First-principles data

At the PBEsol level, AlReO₅ (P4̄3m, no. 215) shows a density ρ of 3.99 g/cm³ and an E_compound − E_competing phases of 172 meV per atom.

According to r²SCAN+rVV10, Ba₅Ru₂O₉I₂ (R3m, no. 160) has a bulk modulus B0 of 36 GPa.

At the r2SCAN level, Tb₂Tc₃Ga (P6₃/mmc, no. 194) (remark: 4f moments left out) shows a net magnetic moment μ of 0.0 Bohr magnetons per atom.

At the RPBE level, the (110) surface of PdCuAl2 (Fm-3m) shows a H adsorption energy (RPBE) of 0.23 eV, a CO adsorption energy (RPBE) of -0.26 eV and a RPBE adsorption energy of H relative to that of CO of 0.49 eV.

At the r2SCAN level, 2H-WTe2 (P63/mmc) shows a density ρ of 8.98 g/cm³, an E_compound − E_competing phases of 35 meV per atom and a cohesive energy of 4.25 eV per atom. In experiments on WTe2 (orthorhombic, Pmn21), the density is 9.43 g/cm³ (298 K).

At the HSE06 level, Ca2ErTaO6 (R3) (remark: 4f levels left out) shows a calculated Eg of 6.1 eV.

At the r2SCAN level, Sr₆AlZr₂Ge₂TaO₁₈(100) surface (I4/m, no. 87) shows a specific surface energy of 1.4 J m⁻².

According to r2SCAN, KHg₄Ga₅Se₆S₆(101̄) surface (P1, no. 1) has a specific surface energy of 0.3 J m⁻².

At the r²SCAN+rVV10 level, Sc₄RuBr₆ (Pbam, no. 55) shows a bulk modulus B0 of 24 GPa.

At the r2SCAN level, YBe₃N₃ (Pm3̄n, no. 223) shows a density ρ of 4.43 g/cm³, an E_compound − E_competing phases of 296 meV per atom and a cohesive energy of 5.39 eV per atom.

At the HSE06 level, type-II clathrate Si shows a calculated Eg of 2.0 eV. Experimentally, Si (phase not stated) has a band gap of 1.12 eV (near room temperature).

According to r2SCAN, YSc(BO3)2 (R-3) has a shear modulus G of 70 GPa and a modulus of elasticity of 184 GPa.

At the r2SCAN level, Lu₃Au₃Sb₄ (P6₃mc, no. 186) shows a volume of 27 A^3/atom.

At the rev-vdW-DF2 level, HfZrSe4 (P2/m) shows a density ρ of 6.48 g/cm³ and an E_compound − E_competing phases of 0 meV per atom.

According to r²SCAN+rVV10, CsNa₃In₄Te₈ (P4/mcc, no. 124) has a formation energy per atom of -0.8 eV per atom.

According to r2SCAN, BeAl₂Ge₂O₈(112) surface (I4₁/acd, no. 142) has a specific surface energy of 1.9 J m⁻².

According to PBEsol, Ag₄Cd₂Al₃ (R3m, no. 160) has a volume of 17 A^3/atom.

At the r2SCAN level, ScCo₂ (P6₃/mmc, no. 194) shows a density ρ of 6.55 g/cm³, an E_compound − E_competing phases of -45 meV per atom, a cohesive energy of 4.76 eV per atom and a DOS(EF) of 0.83 per eV per atom.

According to r2SCAN, Ti₃CN₂ (Immm, no. 71) has a net magnetic moment μ of 0.0 Bohr magnetons per atom.

At the PBEsol level, NaSc6N2 (P-3m1) shows a net magnetic moment μ of 0.0 Bohr magnetons per atom.

According to the study of adsorption in HSE06 (starting from r²SCAN+rVV10's structures), the (10-11) surface of Zr6SiBr12 (R-3) has a HSE06-calculated hydrogen adsorption energy ΔE_H of -0.56 eV.

At the r2SCAN level, LiAgHgSnS₄(110) surface (I4̄, no. 82) shows a specific surface energy of 0.4 J m⁻².

At the r2SCAN level, Ru₄Si₃(017) surface (Pnma, no. 62) shows a WF of 4.9 eV.

At the r²SCAN+rVV10 level, SrLa₅W₂O₁₂Cl₅(100) surface (P1̄, no. 2) shows a specific surface energy of 0.6 J m⁻².

At the r2SCAN level, La₄Si₄O₁₃(102̄) surface (Pc, no. 7) shows a specific surface energy of 0.9 J m⁻².

At the r2SCAN level, Ba₃O₂Te(010) surface (Cmcm, no. 63) (remark: on (010), next to Ba and Te) shows a dissociative adsorption barrier of gas-phase H₂ (r2SCAN) of 2.11 eV and a transition-state energy ETS for dissociative adsorption of H₂ (r²SCAN) of 2.11 eV.

According to r²SCAN+rVV10, GdAg₄Cu₄In₃Ga₄Se₁₆ (P4̄, no. 81) (remark: the magnetic order is undecided) has a net magnetic moment μ of 0.2 Bohr magnetons per atom.

According to r²SCAN+rVV10, W₃Zn₅Al₁₀ (P321, no. 150) has a volume of 15 A^3/atom.

At the r2SCAN level, HfNi₁₂In₂Ga₁₃(101) surface (I4̄m2, no. 119) (remark: on the Ni side of (101), C next to In and Ni, H to Ga and Ni) shows a dissociative chemisorption energy of CH₄ with fragments on neighbouring sites at the r²SCAN level of 1.20 eV.

At the r²SCAN+rVV10 level, Ca₃GeSe₂S₂ (Cm, no. 8) shows a volume of 24 A^3/atom.

According to r²SCAN+rVV10, Cs2Ga7Te (P63mc) has a formation energy per atom of -0.4 eV per atom.

At the r²SCAN+U level, CuMg₄O₅(501̄) surface (P2₁/m, no. 11) shows a specific surface energy of 0.9 J m⁻².